With optPBE-vdW, we obtain for orthorhombic Al8Cu3PtRu4 (Amm2) a heat of formation of -0.6 eV atom⁻¹.

With r2SCAN, we obtain for monoclinic ordered CuGaS0.5Te1.5 (Pc) (P1 ordered phase, 42% dissimilar pairs) a heat of formation of -0.4 eV atom⁻¹.

Calculations on HfW2AlC2 (P63/mmc) with PBEsol yield a heat of formation of -0.4 eV atom⁻¹.

With r2SCAN+D3(BJ), we obtain for monoclinic SnSSe (Pm) a heat of formation of -0.5 eV atom⁻¹.

Calculations on orthorhombic Sn3Ag2Ni2 (Amm2) with HSE06 (remark: doubtful: it includes the strain energy of another functional's geometry) yield a heat of formation of 0.1 eV atom⁻¹.

Calculations on rhombohedral Ga2Ni3Se2 (R-3m) with rev-vdW-DF2 yield a heat of formation of -0.3 eV atom⁻¹.

With PBEsol, we obtain for tetragonal ZnNiY2 (P4/mmm) a heat of formation of -0.4 eV atom⁻¹.

Calculations on trigonal AlIrBaO6 (P-31c) with N12 yield a heat of formation of -1.7 eV atom⁻¹.